Computed values

| crystal | symmetry | functional | mean interband ε2 from 800 to 2500 nm |
|---|---|---|---|
| HfPtSi2 | Cmcm, No. 63 | r2SCAN | 37 |
| strontium nickelate (SrNiO3) | Pm-3m, No. 221 | r2SCAN+U | 13 |
| La5Sn3Cl | P6_3/mcm, No. 193 | r2SCAN | 19 |
| Ba3Pd2Bi4 | C2/m | r2SCAN+rVV10 | 21 |
| AuGa | I4/mcm, No. 140 | r2SCAN | 24 |
| Ca2Y2Pt3 | R-3m, No. 166 | r2SCAN | 33 |
| ZrNbSb | Pnma, No. 62 | r2SCAN | 36 |
| ordered SrMg0.75Zn0.25 | P4/mmm, No. 123 | r2SCAN | 20 |
| ZrPtIn5 | P4/mmm, No. 123 | r2SCAN | 34 |
| NiSnAs | Pmn2_1, No. 31 | r2SCAN | 27 |
| Sr10Al4Si6O | Immm | r2SCAN | 8.9 |
| MgIr2Zn6 | R-3m, No. 166 | r2SCAN | 28 |
| Cu2AgAu9 | P4/mmm, No. 123 | r2SCAN | 14 |
| SrMgAuGa2 | Imm2 | r2SCAN | 20 |
| Ti5NbCo4 | P4/mmm, No. 123 | r2SCAN | 35 |
| TbCoGa5 | P4/mmm, No. 123 | r2SCAN | 28 |
| Ca3AgZn8 | R3m, No. 160 | r2SCAN | 53 |
| Sr2P | R-3m, No. 166 | r2SCAN+rVV10 | 4.3 |
| Rh2PtSn | P4/mmm, No. 123 | r2SCAN | 31 |
| Y2Ni4GeAs3 | P-4m2, No. 115 | r2SCAN | 29 |
| Hf3Co2Ir | P4/mmm, No. 123 | r2SCAN | 22 |
| Gd2PdSi3 | P6/mmm | r2SCAN | 17 |
| VFe6Al | P4/mmm, No. 123 | r2SCAN | 43 |
| CaAgAuIn | F-43m, No. 216 | r2SCAN | 41 |